Calculated properties

monoclinic Sb4Se4TeS (space group P2/m, No. 10), biaxial ε∥ = -1%, (001) plane / r2SCAN+D3(BJ) (remark: without LO-TO splitting) / top zone-centre optical mode 213 cm-1
TiLi (space group P4/nmm) / DFT-r2SCAN (remark: without LO-TO splitting) / top zone-centre optical mode 335 cm-1
tetragonal Zn-Ni-In compound ZnNi2In (space group P4/mmm, No. 123) / HSEsol (remark: without LO-TO splitting) / top zone-centre optical mode 245 cm-1
monoclinic Ba2CaTaSe6 (barium calcium tantalum selenide) (space group C2/m, No. 12) / MACE-MPA-0 (machine-learned potential) (remark: doubtful: it relaxed to a cell whose proportions differ from the given one's by over 8%; without LO-TO splitting) / top zone-centre optical mode 222 cm-1
BeHg2S3 (space group Imm2) / DFT-PBEsol (remark: without LO-TO splitting) / top zone-centre optical mode 543 cm-1
tetragonal ScTi2Si2 (scandium titanium silicide) (space group P4/mbm, No. 127) / PET-MAD-S 1.6 (machine-learned potential) (remark: without LO-TO splitting) / top zone-centre optical mode 407 cm-1
orthorhombic Mg3WP3 (magnesium tungsten phosphide) (space group Cmcm, No. 63) / DFT-r2SCAN (remark: without LO-TO splitting) / top zone-centre optical mode 409 cm-1
MoAlGe (space group P3212) / DFT-PBEsol (remark: without LO-TO splitting) / top zone-centre optical mode 365 cm-1